Simulation summary

LiSbS (P2<sub>1</sub>/m, no. 11), (010) surface, thickness t = 15.2 Å
functional: HSE06 hybrid DFT
remark: doubtful
work function: 4.3 eV

ZrMo4 (I4/m), (100) surface, 14.3 Å film
functional: r2SCAN meta-GGA
surface energy: 2.7 J/m2

Rb<sub>2</sub>K<sub>2</sub>CdP<sub>2</sub> (R-3m, no. 166), (11-20) surface, thickness t = 8.7 Å
functional: r2SCAN+D3(BJ)
surface energy: 0.4 J/m2

Nb2Ru3In (P4/mmm), neutral Nb-on-In antisite, 24-atom cell
functional: r2SCAN meta-GGA
mean outward shift of the defect site's first shell of neighbours: -0.029 Å
largest shift of a host atom: 0.061 Å